MoNbO₅ in P1̄, no. 2 by r²SCAN => computed energy gap 0.81 eV
Ag₂EuSi₂ in I4/mmm, no. 139 by PBE => calculated density 7.18 g/cc, energy relative to the most stable decomposition products -24 meV per atom, cohesive energy Ec 3.60 eV atom⁻¹, D(EF) 0.54 per eV per atom
beryllium ferrite in Fd3̄m, no. 227 by PBE+U => formation energy -1.87 eV atom⁻¹
Al₆Ba₂S₁₁ in P1, no. 1 by PBEsol, Reuss's bound at 300 K => Reuss-averaged bulk modulus at 300 K (PBEsol) 27.3 GPa
indium hydroxide in P31m, no. 157 by r²SCAN+rVV10 => calculated density 4.01 g/cc, energy relative to the most stable decomposition products 71 meV per atom, cohesive energy Ec 3.94 eV atom⁻¹ [lab value: In(OH)3 (Im-3): density = 4.38 g/cm³]
barium thorate in R3̄c, no. 167 by HSE06 => computed direct gap Eg^dir 5.22 eV
Ti₃Ca₂SrN₆ in C2/m, no. 12 by r²SCAN => calculated density 4.57 g/cc, energy relative to the most stable decomposition products 134 meV per atom, cohesive energy Ec 5.56 eV atom⁻¹
Ta₂BiCsO₇ in Pmm2, no. 25 by r²SCAN => average volume per atom 16.0 Å3/atom
CaBe2O3 in Cmc21 by r²SCAN0 => magnetic moment 0.00 μB per atom
Li2Mn2GaTe5 in C2/m by r²SCAN => formation energy -0.58 eV atom⁻¹
ZnSiO₆H₆ in Pc, no. 7 by r²SCAN+rVV10 => average volume per atom 6.8 Å3/atom
berlinite-type boron phosphate by GW (G0W0@r²SCAN) => computed energy gap 11.04 eV
PtTbGe₂ in Immm, no. 71 by PBE (remark: 4f moments left out) => magnetic moment 0.00 μB per atom
KReO₂C₂N₂ in P4/mmm, no. 123 by r²SCAN => calculated density 3.81 g/cc, energy relative to the most stable decomposition products 196 meV per atom, cohesive energy Ec 5.56 eV atom⁻¹, D(EF) 0.13 per eV per atom
Cu₄Zr₃Ge₄ in Immm, no. 71 by r²SCAN => magnetic moment 0.00 μB per atom
AlCdLaS₄ in I4̄, no. 82 by HSEsol => computed direct gap Eg^dir 2.77 eV, calculated density 4.29 g/cc